{"formula": "nickel monosilicide", "sg": "Pnma, #62", "case": "migration of the B interstitial, 2D migration within the (001) plane, highest saddle point, B with 2 Ni + 3 Si neighbours, host Si relaxed off-site", "xc": "DFT (r2SCAN)", "lower vibrational energy ħω of B perpendicular to the migration path (host atoms fixed) [meV]": 37, "energy ħω of the higher of the two B modes transverse to the diffusion path (frozen lattice) [meV]": 106}